Ge–Si bond cleavage by aqueous OH⁻ in Ge(OSiH3)2(SiH3)-SiH3 (a cluster model of SiGe beneath its native oxide), 3 further explicit waters, etchant at 1 mol/L, associative path
functional: r²SCAN-D4/SMD//B3LYP-D4
remark: this method missed its lab check; no saddle was found, so a constrained structure stands in for it
Gibbs free energy of TS2 (Ge–Si bond cleavage) relative to the separated reactants at 25 °C: 72.0 kJ/mol

OH⁻ attack on cluster-modeled low-k organosilicate (Si(OSiH3)(OH)2-CH3) in water with Si-C bond rupture, 3 further explicit waters, etchant at 1 mol/L, associative path
functional: ωB97M-V/SMD//B3LYP-D4
remark: this method missed its lab check
reactant-complex free energy at 25 °C, referenced to the free reactants: -6.4 kJ/mol
G_rel of the Si–O bond-forming, H-transfer transition state TS1 (25 °C, zero at separated reactants): 52.7 kJ/mol
ΔGIM relative to the sum of the isolated reactants (adduct intermediate, T = 25 °C): 26.4 kJ/mol
G(TS2) − ΣG(isolated reactants) for Si–C bond breaking with H transfer at 25 °C: 119.1 kJ/mol
G(product complex) − G(separated reactants) at 25 °C: -101.4 kJ/mol

gas-phase dissociation AlH(tBu)⁺ → AlH + tBu⁺
functional: ωB97M-V//ωB97X-D3(BJ)
remark: not checked against measurements
ΔE_diss(0 K): 1.62 eV

amorphous In-Ga-Zn-O (In:Ga:Zn = 1:4:1), O atom (neighbours Ga at 1.86 Å (which has 4 O), Ga at 1.88 Å (4 O), Ga at 1.92 Å (4 O)), defect-free, quenched sample 2
functional: r²SCAN ΔSCF
remark: not checked against measurements; a learned potential made the glass
O 1s BE shift vs. mean O BE of the defect-free film: 0.46 eV

a-SiO2 with OH coverage of 4.1 nm⁻², surface O atom (bonded to Si; accepting an H bond from N, accepting an H bond from O; 0.4 Å below the adsorbate-free surface's top heavy atom) beside reacted Al(NMe2)3 (turned into C6H20AlN3 (with H2 from the slab, on O)), coverage 0.69 per nm²
functional: r²SCAN on r²SCAN+rVV10 geometries
remark: one small patch, and a learned potential made the glass; the surface is metastable, as it has a lower form; other products may be lower
Bader atomic charge q(O) in the electronic ground state: -1.54 e
O Bader charge (core-hole state, incl. hole charge): -0.86 e

Ru(EtCp)2 adsorbed on bare monoclinic HfO2(-111), coverage 0.76 per nm², intact
functional: r²SCAN+rVV10
adsorption-induced deformation energy of the surface: 0.19 eV
adsorbate strain energy (distortion/interaction analysis): 0.08 eV
interaction energy between the deformed adsorbate and the deformed surface: -1.52 eV
non-local dispersion part of the adsorption energy: -0.78 eV

Al in place of Hf paired with a vacancy of O at the 180° domain wall on (010) in polar orthorhombic (Pca21) HfO2, with the tetragonal pattern reversed and the polar layers in register, which is locally Pbca, charge +1, defect at (0, 0, 0) and (-0.25, -0.25, -0.25) of the non-polar parent's cell, 3-fold O site, one defect per 53 Å² of wall
functional: HSE06 on r²SCAN+rVV10 geometries
remark: not checked against measurements; the defect partly reverses its neighbours; the defect changes its form as the wall passes; uncorrected for its images' field, which can attract the wall
absolute difference in defect energy between the two domains: 0.241 eV

the gas-phase reaction Ga(acac)3 + H2O → Ga(OH)(acac)2 + Hacac, acac: acetylacetonato
functional: transition-state theory on PBE0-D3(BJ)
remark: not checked against measurements; a lower saddle may have been missed; the barrier from the reactants' complex may be much higher
log10 of the pseudo-first-order rate constant in s⁻¹ at 100 Pa of co-reactant and 200 °C: -6.2
log10 of the pseudo-first-order rate constant in s⁻¹ at 100 Pa of co-reactant and 300 °C: -4.7
log10 of the pseudo-first-order rate constant in s⁻¹ at 100 Pa of co-reactant and 400 °C: -3.6

gas-phase reaction As(OEt)3 → As(OH)(OEt)2 + C2H4
functional: ωB97M-V//PBE0-D3(BJ) in PySCF
remark: not checked against measurements
heat of reaction at 298 K (ΔH, negative if exothermic): 54.2 kJ/mol

Ir(111)-(2×2) with 0.25 ML of O in fcc sites, surface O atom (bonded to 2 Ir, and to Si of the adsorbate; 0.5 Å above the adsorbate-free surface's top heavy atom) beside intact adsorbed SiH2, coverage 0.98 per nm²
functional: PBEsol ΔSCF on r²SCAN+rVV10 geometries
remark: its lab check passed, but had no case like this; at best metastable, as a reacted form is lower; a bond of the surface opens
O 1s core-electron binding energy (CEBE) from EF on a scale anchored to one measured line: 530.00 eV

ZrO2:Co (Pca2₁, 3.12% cation-site substitution, 1.56% of O sites vacant for charge balance), stress-free, one quasi-random Zr31CoO63 cell, uniform polarization reversal with oxygen crossing the cation planes, through Pbcm
functional: DFT-PBEsol
remark: not checked against measurements
ferroelectric switching barrier: 126.6 meV per formula unit
energy of the polarization-reversed state with respect to the starting state, for a fixed dopant arrangement: 0.0 meV per formula unit
Ps along c (ΔP/2): 65.8 μC/cm2

Hf0.5Zr0.5O2:La (Pca2₁, 6.25% cation-site substitution, 1.56% of O sites vacant for charge balance), clamped to the polar phase's (001) plane at +1% biaxial strain, in its own lowest orientation, one quasi-random Hf15Zr15La2O63 cell
functional: DFT-PBEsol
remark: not checked against measurements
energy difference from the polar Pca2_1 film, E − E_film(Pca2_1): -5.1 meV per formula unit

neutral Ti atom interacting with a neutral Pd atom in vacuum, lowest electronic state found, relative to the separate atoms
functional: scalar-relativistic LDA
remark: not checked against measurements
pair interaction energy at an interatomic distance of 0.6 Å: 964.9 eV
pair interaction energy at an interatomic distance of 0.7 Å: 536.8 eV
pair interaction energy at an interatomic distance of 0.8 Å: 305.5 eV
pair interaction energy at an interatomic distance of 0.9 Å: 180.1 eV
pair interaction energy at an interatomic distance of 1 Å: 108.7 eV
pair interaction energy at an interatomic distance of 1.1 Å: 65.75 eV

gaseous In(NH3), name: ammineindium
functional: ωB97X-D3(BJ)
energy of zero-point vibrations: 0.967 eV
lowest harmonic vibrational frequency: 178 cm⁻¹
highest harmonic vibrational frequency: 3633 cm⁻¹

C adatom on freestanding monolayer 1T-SnS2
functional: r²SCAN+rVV10
remark: the same atoms are lower as another defect; such values missed their lab check
acceptor level (0/-) above Ev: 2.18 eV
acceptor level (0/-) below Ec: -0.23 eV
vacuum-aligned ε(0/-1): -4.93 eV

ring opening of adsorbed cyclo[CCCCH(O)CHCH] to CCHCHCH(O)CC* on Mo(321)
functional: harmonic transition-state theory on r²SCAN+rVV10//rev-vdW-DF2
remark: the same calculation in rev-vdW-DF2 missed its lab check on barriers; the barrier may be too low, as DFT didn't follow the whole path
log10 k_fwd (s⁻¹) at 200 °C: 6.0
log10 k_fwd (s⁻¹) at 300 °C: 7.2
log10 k_fwd (s⁻¹) at 400 °C: 8.1
lg(k_rev/s⁻¹) at 300 °C: 2.7

interstitial Ti inside the layer in free-standing monolayer InSe
functional: r²SCAN+rVV10
remark: such values missed their lab check
double donor level (2+/+) above Ev: 0.04 eV
double donor level (2+/+) below Ec: 2.03 eV
vacuum-aligned ε(+2/+1): -6.22 eV

wurtzite GaN in P63mc, No. 186, fluorine–tin complex (F_N–Sn_Ga), charge +1, atom: N with 3 Ga at 1.93 to 1.95 Å and 1 Sn at 2.12 Å, 2.1 Å from the defect
functional: HSE06 ΔSCF on r²SCAN geometries
remark: such values missed their lab check
N 1s core-level shift (CLS) referenced to the ideal bulk crystal: 0.21 eV

aqueous cleavage of the Si-O bond of SiF3-OSi(CH3)3 (a cluster model of a silylated oxide or low-k film) by H3PO4, 3 further explicit waters, etchant at 1 mol/L, associative path
functional: ωB97M-V/SMD//B3LYP-D4
remark: this method missed its lab check
contribution of the gas-phase electronic energy to Δ‡G at T = 25 °C: -77.9 kJ/mol
ΔΔG‡_solv (continuum model, 25 °C): 61.6 kJ/mol
ΔZPE term of the free-energy barrier ΔG‡ at 25 °C: 7.9 kJ/mol
thermal enthalpy part of the Gibbs energy barrier at 25 °C: -4.5 kJ/mol
entropy term (-TΔS) of the free energy barrier at 25 °C: 68.9 kJ/mol

SF4(ads) on clean Co(0001), coverage 1.19 per nm², intact
functional: rev-vdW-DF2
remark: at best metastable, as a reacted form is lower in r2SCAN+rVV10
d_min(S_ads-Co_surf): 2.25 Å

reaction AlCpCl2* → AlCpCl* + Cl* on Al-terminated Al3Ta(110)
functional: harmonic transition-state theory on r²SCAN+rVV10//rev-vdW-DF2
remark: the same calculation in rev-vdW-DF2 missed its lab check on barriers
log10 k_fwd (s⁻¹) at 200 °C: 7.6
log10 k_fwd (s⁻¹) at 300 °C: 8.6
log10 k_fwd (s⁻¹) at 400 °C: 9.3
log10 of the reverse rate constant in s⁻¹ at 300 °C, per site at unit coverages: 12.6
base-10 logarithm of the reactive sticking coefficient at 300 °C: 0.0

diffusion of the Co vacancy along the coincidence interface of B20 CoSi(001) with two sheets of graphene, matched at 4:15 surface cells, rotated by 15°, graphene strained by 0.8% and -3%
functional: rev-vdW-DF2
remark: the same calculation in r2SCAN missed its lab check; an idealized interface; not relaxed in its magnetic state; the interface was relaxed in a higher electronic state
migration energy along [100]: 2.23 eV
migration energy along [010]: 2.23 eV

electron-impact dissociative attachment of WO2(NH2)2 gas forming WO(NH2)2 and O⁻
functional: B2GP-PLYP-D3(BJ)//ωB97X-D3(BJ)
remark: not checked against measurements
thermodynamic threshold energy at 0 K: 5.95 eV

a free-standing (001) film of 10 cation layers cut from rutile (P42/mnm) TiO2, 2×2 cell, with 4 NH3 taken up on each face per 84 Å² cell
functional: one-shot HSE06 on r²SCAN+rVV10 orbitals and geometries
remark: not checked against measurements; sensitive to the arrangement of H; one-shot gaps come out too wide in this compound; the k-mesh can miss a band edge
EA (bulk band edge, mean of both faces): 0.84 eV

near-interface oxygen vacancy in a-SiO2/a-InGaZnO4, 5.6 Å into the amorphous SiO2 from interface 1, at a site bonded to 2 Si
functional: DFT-HSE06
remark: one site in one model
total spin moment in charge state 0: 0.00 μ_B
minimum Si–Si distance across the vacancy (q = 0): 2.43 Å

bare CoSi2(111), ending in a Si-Co-Si trilayer, N atom (in N2; bonded to N) of reacted N2O (split into N2 (on Co) and O (on Si)), coverage 0.91 per nm²
functional: r²SCAN ΔSCF on r²SCAN+rVV10 geometries
remark: not checked against measurements; other products may be lower
ΔBE(N 1s) relative to N-bonded N in N2O gas, after adding the adsorbate-free surface work function Φ: -4.64 eV
N 1s core-level shift in the initial-state approximation (referenced to N bonded to N in gas-phase N2O, with the pre-adsorption work function added): 0.24 eV
screening contribution to the N 1s binding energy shift vs. N bonded to N in gaseous N2O (adsorbate-free surface work function added): -4.88 eV

Ge(100)-(2×1), with one H on each dimer atom, reaction Ge-H* + AlMe3 → Ge-AlMe2* + CH4 (ligand exchange on a hydrogen-ended surface), 1.28 nm² cell
functional: transition-state theory on HSE06-D3(BJ)//r²SCAN+rVV10
remark: not checked against measurements
log10 of the gas-surface reaction rate in s⁻¹ per free site at a reactant gas pressure of 1 Torr and 100 °C: -2.1
log10 of the gas-surface reaction rate in s⁻¹ per free site at a reactant gas pressure of 1 Torr and 200 °C: -1.5
log10 of the gas-surface reaction rate in s⁻¹ per free site at a reactant gas pressure of 1 Torr and 300 °C: -1.1
log10 of the gas-surface reaction rate in s⁻¹ per free site at a reactant gas pressure of 1 Torr and 400 °C: -0.9
log10 k (s⁻¹) for barrier crossing from the adsorbed state, 100 °C: 1.8
log10 k (s⁻¹) for barrier crossing from the adsorbed state, 200 °C: 4.2

InGaZnO4 in a low-density amorphous state at 5.24 g/cm³, Ga atom (bonded to 4 O at 1.83 to 1.91 Å), defect-free, quenched sample 1
functional: r²SCAN with semicore states
remark: such values missed their lab check; a learned potential made the glass
⁷¹Ga QCC (C_Q): -12.4 MHz

amorphous In-Ga-Zn oxide (In:Ga:Zn = 1:3:2), O atom (neighbours Ga at 1.79 Å (which has 4 O), Zn at 1.87 Å (5 O), In at 2.12 Å (4 O); 3.97 Å from the defect) at an O vacancy holding one H (charge -1; as H on metal; the missing O was bonded to 1 In and 3 Ga; nearest metals Ga at 1.8 Å, Ga at 2.2 Å, In at 2.2 Å, Ga at 2.4 Å and Ga at 3.0 Å)
functional: LAK on r²SCAN geometries
remark: such values missed their lab check; a learned potential made the glass; metals trap two of the electrons, and in HSE06 such forms are almost never as stable as charge +1; includes a lasting rearrangement of the glass
oxygen-17 quadrupolar coupling C_Q: 3.89 MHz
asymmetry ηQ of the quadrupole coupling tensor: 0.31

Ga dangling bond (backed by three N) with added O near the interface of SiO2 on the polar faces of GaN, 0.6 Å into the GaN from interface 1, the Ga face, (0001), of GaN against SiO2
functional: DFT-HSE06
remark: one site in one model; shallow levels aren't counted; a lower structure may be missing; the passivant also bonds to other atoms; a nearby site is lower; a lower state of another sort isn't counted
equilibrium trap charge state with the Fermi level at Ev of GaN: 1 e
charge state with the lowest formation energy for EF at the CBM of GaN: -1 e

gaseous CoS⁻, quintet, anion of: cobalt monosulfide
functional: ωB97M-V//ωB97X-D3(BJ)
remark: the triplet is spin-contaminated, so the true gap may differ much; a ground state's spin is unsure
quintet-to-triplet electronic energy change: -0.01 eV

the aqueous equilibrium [MoO2F(OH)(H2O)2] ⇌ [MoO3F(H2O)]⁻ + H2O + H⁺
functional: r²SCAN-D4/SMD//B3LYP-D4 with no outer waters and a literature proton hydration energy
remark: the same calculation in ωB97M-V/SMD missed its lab check; the method's mean absolute error on like measurements is 4.0 log units
pKa (25 °C): 1.5